Within HSE06 hybrid DFT, zircon-type gadolinium vanadate is found to have an elastic stiffness coefficient c$_{33}$ of 317 GPa, an elastic stiffness coefficient c$_{44}$ of 46.9 GPa and an elastic stiffness coefficient c$_{66}$ of 15.5 GPa.
Within PBE0, wurtzite ZnO (P63mc) is found to have an elastic stiffness coefficient c$_{33}$ of 221 GPa, an elastic stiffness coefficient c$_{44}$ of 42.8 GPa and an elastic stiffness coefficient c$_{66}$ of 45.8 GPa. In the lab, it shows a C33 of 218 GPa (zincite, single crystal, 298 K), a C44 of 42.3 GPa (single crystal) and a C66 of 44.3 GPa (hexagonal, class 6mm).
gamma-Ni$_{31}$Si$_{12}$ was studied in DFT-LDA, where its elastic stiffness coefficient c$_{33}$ equals 360 GPa, its elastic stiffness coefficient c$_{44}$ equals 66.7 GPa and its elastic stiffness coefficient c$_{66}$ equals 82.1 GPa.
Within r²SCAN+rVV10, Ta (Im-3m) is found to have an elastic stiffness coefficient c$_{33}$ of 282 GPa, an elastic stiffness coefficient c$_{44}$ of 79.2 GPa and an elastic stiffness coefficient c$_{66}$ of 79.2 GPa. Experimentally, Ta (Im-3m) has a C44 of 82 GPa (bcc).